| Crystal | Symmetry | Case | Method | Remark | Result |
|---|---|---|---|---|---|
| NiY5Se4 | No. 87 | +2.4% biaxial strain in the (001) plane, other dimensions held | HISS | - | calculated Eg 0.00 eV |
| Co8Cu | I4/mmm | - | TM | - | near-Fermi-level density of states (DOS, window half-width ≈ 0.2 eV) 0.904 states/eV per atom; spin polarisation in the vicinity of the Fermi level -66.99 %; maximum local spin moment 1.701 μ_B |
| HfV4SiN2 | No. 187 | - | PBEsol+DMFT | - | largest screened d-shell local moment in the paramagnetic phase 0.223 μ_B; largest unscreened (instantaneous) d-shell local moment 1.833 μ_B; m*/m_band 1.242 |
| LaBa2SbO6 | No. 123 | on the lattice of Ba2TlSbO6 | GGA-PBEsol | - | near-Fermi-level density of states (DOS, window half-width ≈ 0.2 eV) 0.206 states/eV per atom |
| In3Pd3Eu | No. 59 | - | PBE+U | - | net spin moment 1.02 μB per atom |
| CsSiS3 | No. 2 | - | PET-OMat-S (machine-learned potential) | - | wavenumber of the lowest-lying optical phonon at the Brillouin zone centre (negative if imaginary) 47.81 1/cm |
| AlHfGe | No. 63 | - | GGA-PBEsol | - | volume 17.5 Å³/atom |
| NiKO6I | No. 149 | -1.2% uniaxial strain along [0001] | r²SCAN | - | calculated Eg 1.68 eV |
| Co5Y2P2 | No. 123 | - | PET-OMat-S (machine-learned potential) | without LO-TO splitting | maximum zone-center phonon frequency (no LO-TO splitting) 438 1/cm |
| C4H8N3O4P | No. 1 | - | LDA | doubtful | electron effective mass m* 5.11 mₑ |
| Co2Pd3Ni | C2/m | - | AM05 | - | net spin moment 0.91 μB per atom |
| CSe2 | Cmce | - | r2SCAN+rVV10 | - | calculated lowest direct band-gap energy E_dir 2.260 eV |